{"compound": "initially clean a-InGaZnO4 after O → 2 Br exchange at 6.0 O sites per nm²", "system": "1.16 nm² supercell", "method": "r2SCAN+rVV10", "remark": "a rebuilt layer, which a real surface needn't reach; from a provisional projection; one patch of a glass that a learned potential made", "mean ICOHP of the intact back bonds to O before the modification (lifted surface Zn bonded to 2 Br of the added atoms) [eV]": -2.79, "mean ICOHP of the intact back bonds to O after the modification (lifted surface Zn bonded to 2 Br of the added atoms) [eV]": -1.81}
{"compound": "initially clean, siloxane-terminated α-quartz SiO2(0001) with 0.7 O/nm² replaced by F (2 F per O)", "system": "1.44 nm² supercell", "method": "r2SCAN+rVV10", "remark": "from a provisional projection", "mean ICOHP of the intact back bonds to O before the modification (surface Si bonded to 1 F of the added atoms) [eV]": -9.12, "mean ICOHP of the intact back bonds to O after the modification (surface Si bonded to 1 F of the added atoms) [eV]": -9.18}